Calculated properties

When the (201̄) facet of KNiGa₂(PO₄)₃·2H₂O in C2/c (O termination above O, O and O, from the bulk band edges) is calculated with r2SCAN+U, the VBM depth below vacuum is 7.91 eV.

We ran HSE on the (010) facet of AgAlSTe in Cc (Ag termination above Te, from the bulk band edges) and found that its VBM depth below vacuum is 6.03 eV.

We ran r²SCAN on the (311) facet of Ca₃O₇Zr₂ in Cmcm (a half layer of O termination above 2 Ca, a half layer of O and O, from the bulk band edges) and found that its VBM depth below vacuum is 5.61 eV.

We ran HSE on the (110) facet of CaO₂SSn in P4mm (a half layer of O termination above CaSnS, from the bulk band edges) and found that its VBM depth below vacuum is 7.70 eV.

We ran HSE on the (001) facet of O₅Sr₂W in Pnma (Sr termination above O, from the bulk band edges) and found that its VBM depth below vacuum is 5.07 eV.

We ran HSE on the (10-14) surface of calcite-type ScBO3 in R-3c (ending in O over ScBO, from the bulk band edges) and found that its VBM depth below vacuum is 8.43 eV.

When the (102̄) facet of Sc₂Te₃ in P2₁/m (Te termination above ScTe, from the bulk band edges) is calculated with HSE, the VBM depth below vacuum is 5.41 eV.

We ran r²SCAN on the (102) facet of C₄N₄PtZn in P4₂/mcm (N (out of CN) termination above C (out of CN) and CN, from the bulk band edges) and found that its VBM depth below vacuum is 7.58 eV.

When the (010) surface of Sr5Al2As6 in Pbam (ending in Sr over Sr and As, from the bulk band edges) is calculated with r2SCAN+rVV10, the VBM depth below vacuum is 1.86 eV.

When the (100) facet of SiTe₂ in Ibam (Te termination above Si, from the bulk band edges) is calculated with HSE, the VBM depth below vacuum is 5.38 eV.

We ran r²SCAN on the (311̄) facet of Ga₄MgO₇ in C2/c (2 O termination above Ga₂O, from the bulk band edges) and found that its VBM depth below vacuum is 7.83 eV.

We ran HSE on the (001) surface of Ba2ZrF8 in Pnma (ending in F over 2 F, from the bulk band edges) and found that its VBM depth below vacuum is 9.33 eV.

We ran r²SCAN on the (011̄2) facet of C₃Cr₂N₆ in R3̄c (N termination above C, from the bulk band edges) and found that its VBM depth below vacuum is 6.22 eV.

We ran r2SCAN+U+rVV10 on the (010) facet of Tl₂MnF₅·H₂O in Cmcm (O termination above 2 H, 2 F, 2 Tl and Mn₂F₆, from the bulk band edges) and found that its VBM depth below vacuum is 7.04 eV.

When the (010) facet of N₃PZn₂ in Cmc2₁ (N termination above Zn₂P, from the bulk band edges) is calculated with r²SCAN, the VBM depth below vacuum is 5.68 eV.

When the (21̄1̄2) facet of O₆SnSrTe in P312 (O termination above O and SrSnTeO₂, from the bulk band edges) is calculated with r²SCAN, the VBM depth below vacuum is 7.13 eV.

When the (100) surface of C8H10Cl2MnN4O2 in C2/c (ending in H over C, from the bulk band edges) is calculated with r2SCAN+rVV10, the VBM depth below vacuum is 4.38 eV.

We ran r2SCAN+rVV10 on the (11̄0) facet of C₂₀H₂₆MnN₄O₁₂S₂ in P1̄ (H (out of MnC₂H₄N₂O₄) termination above C (out of C₄O), HN (out of H₂N), C (out of CH₂), H (out of HO₂), C (out of CH) and CH, from the bulk band edges) and found that its VBM depth below vacuum is 4.73 eV.

When the (101) facet of AsBaFMn in P4/nmm (As termination above MnF, from the bulk band edges) is calculated with r²SCAN, the VBM depth below vacuum is 4.24 eV.

We ran r2SCAN+rVV10 on the (101) facet of AlCu₂GaTe₄ in I4̄2m (a half layer of Ga termination above Te, from the bulk band edges) and found that its VBM depth below vacuum is 5.14 eV.

We ran r²SCAN on the (102̄) facet of H₅NaO₈P₂ in P2₁/c (H termination above H and O, from the bulk band edges) and found that its VBM depth below vacuum is 8.24 eV.

When the (001) facet of Cd₂SeTe in I4̄2d (a half layer of Cd termination above TeSe, from the bulk band edges) is calculated with r2SCAN+rVV10, the VBM depth below vacuum is 5.46 eV.

When the (110) facet of BK₃P₂ in C2/c (KP termination above K, from the bulk band edges) is calculated with r2SCAN+rVV10, the VBM depth below vacuum is 3.15 eV.

We ran HSE on the (010) facet of Ba₃GaSb₃ in Pnma (2 Ba termination above 2 Sb, from the bulk band edges) and found that its VBM depth below vacuum is 3.51 eV.

We ran HSE on the (101) facet of GeTe in Pnma (Ge termination above Ge, from the bulk band edges) and found that its VBM depth below vacuum is 4.60 eV.

When the (101̄0) facet of BaF₆Ni in R3̄m (F (out of 3 F) termination above 2 F (out of 3 F) and BaNi, from the bulk band edges) is calculated with r2SCAN+U, the VBM depth below vacuum is 9.49 eV.

When the (110) facet of As₄Ga₂MgSn in I4̄2m (a half layer of Ga₂As₂ termination above MgSnAs₂, from the bulk band edges) is calculated with r2SCAN+rVV10, the VBM depth below vacuum is 4.93 eV.

When the (201̄) facet of B₂CoO₆Sr₂ in C2/m (O termination above B, from the bulk band edges) is calculated with HSE, the VBM depth below vacuum is 7.09 eV.

We ran HSE on the (101̄1) facet of BiMg₃Sb in P3m1 (Mg termination above Bi, from the bulk band edges) and found that its VBM depth below vacuum is 3.72 eV.

When the (100) facet of Br₂Hg₂S₂Sn in P2₁/c (Br termination above Hg, from the bulk band edges) is calculated with r2SCAN+rVV10, the VBM depth below vacuum is 6.12 eV.

We ran HSE on the (210) facet of F₃NSr₃ in Pm3̄m (Sr₂NF termination above SrF₂, from the bulk band edges) and found that its VBM depth below vacuum is 2.68 eV.

We ran HSE on the (021) facet of Cu₂SiTe₃ in Cc (Te termination above Cu, Te and Si, from the bulk band edges) and found that its VBM depth below vacuum is 4.54 eV.